Simulation summary

Within ωB97X-D3(BJ), the gas-phase protolysis Ti(CH3)Cl3 + N2H4 → Ti(NH2NH)Cl3 + CH4 is found to have a Ti-C distance (reacting bond in the first reactant) of 2.01 Å, a Ti-C Mayer bond order (reacting bond in the first reactant) of 1.20, a Hirshfeld charge on the Ti in the first reactant of 0.45 e, a H-N distance (reacting bond in the second reactant) of 1.02 Å and a H-N Mayer bond order (reacting bond in the second reactant) of 0.99.

the reactant complex of the gas-phase protolysis TiCpCl3 + N2H4 → Ti(NH2NH)Cl3 + CpH (singlet) was studied in ωB97X-D3(BJ), where its Ti-C distance (bond that the reaction breaks) equals 2.31 Å, its Ti-C Mayer bond order (bond that the reaction breaks) equals 2.25, its H-N distance (bond that the reaction breaks) equals 1.01 Å, its H-N Mayer bond order (bond that the reaction breaks) equals 0.94, its Ti-N distance (bond that the reaction forms) equals 2.27 Å and its Ti-N Mayer bond order (bond that the reaction forms) equals 0.49.

gaseous Ti(CH2tBu)Cl3 (name: trichloro(neopentyl)titanium) was studied in ωB97X-D3(BJ), where its Ti-C distance (center to ligand) equals 2.013 Å, its Ti-Cl distance (center to ligand) equals 2.177 Å, its smallest C-Ti-Cl angle equals 103 degrees, its largest C-Ti-Cl angle equals 109 degrees, its smallest Cl-Ti-Cl angle equals 112 degrees and its largest Cl-Ti-Cl angle equals 113 degrees.